Compound	Method	G<sub>Hill</sub> [GPa]	Young's modulus (Voigt–Reuss–Hill average) [GPa]	Single-crystal elastic constant C11 [GPa]	Single-crystal elastic constant C12 [GPa]	Single-crystal elastic constant C44 [GPa]	experiment
SC16 aluminum arsenide	r²SCAN	49.91	122.2	137.5	41.83	51.35	AlAs (F-43m): shear modulus = 44 GPa, Young's modulus = 116 GPa